HfZrSeO5 (Pm, #6), -1% uniaxial strain along [010]; HSE06+D3; theoretical E_gap: 1.85 eV